DFT results

We ran r2SCAN+rVV10 on a surface N atom (bonded to 2 Si, and to C of the adsorbate; 0.3 Å below the adsorbate-free surface's top heavy atom; one of 3 alike) beside intact adsorbed pyridine on bare (0001) face of beta-Si3N4 (coverage 0.67 × 10¹⁴ cm⁻²) (remark: the surface is metastable, as it has a lower form) and found that its smallest bonded N–Si distance is 1.71 Å, its maximum bond distance r_max(N–Si) is 1.73 Å and its nitrogen–carbon bond distance to the adsorbate is 1.53 Å.